Calculated properties

Q: What does r2SCAN give for orthorhombic dimolybdenum boride (1 1 2) in Fddd?
A: The surface energy is 3.3 J/m².

Task: estimate the r2SCAN result for cubic NiLaSb (1 1 0) in F-43m (ISPIN = 1).
Answer: surface energy 1.0 J/m²

Task: estimate the r2SCAN result for tetragonal Ga3Rh (0 0 1) in P42/mnm.
Answer: surface energy 1.0 J/m²

Q: What does r2SCAN+rVV10 give for the (0001) surface of W5Mo in P-3m1?
A: The surface energy is 4.0 J/m².

Task: estimate the r2SCAN result for tetragonal InY2Si2 (2 1 0) in P4/mbm.
Answer: surface energy 1.0 J/m²

Q: What does r2SCAN give for tetragonal PdNiFe2 (1 0 1) in P4/mmm?
A: The surface energy is 2.2 J/m².

Task: estimate the r2SCAN result for orthorhombic NiCaO3 (1 1 2) in Cmcm (ISPIN = 1).
Answer: surface energy 1.6 J/m²

Task: estimate the r2SCAN+rVV10 result for trigonal InCa2S3 (0001) in P-3m1.
Answer: surface energy 0.5 J/m²

Task: estimate the r2SCAN+rVV10 result for the (0001) surface of HgGeTe in P3m1.
Answer: surface energy 0.4 J/m²

Task: estimate the r2SCAN+rVV10 result for the (101) surface of NaCa2Y2AsS4 in C2/m.
Answer: surface energy 0.7 J/m²

Task: estimate the r2SCAN result for rhombohedral Zn7Ta6 (11-26) in R-3m.
Answer: surface energy 2.4 J/m²

Q: What does r2SCAN give for PbSb2O6-type calcium metaantimonate (10-11) in P-31m?
A: The surface energy is 1.1 J/m².

Task: estimate the r2SCAN result for orthorhombic CoVScB6 (2 1 1) in Pmma (ISPIN = 1).
Answer: surface energy 2.4 J/m²

Q: What does r2SCAN+rVV10 give for tetragonal sodium thiophosphate (1 0 1) (remark: may be polar)?
A: The surface energy is 0.7 J/m².

Q: What does r2SCAN+rVV10 give for tetragonal MgAs2 (1 0 1) in I4122?
A: The surface energy is 0.9 J/m².

Task: estimate the r2SCAN result for hexagonal Hg4Pd3MgNa (0001) in P6/mmm.
Answer: surface energy 0.5 J/m²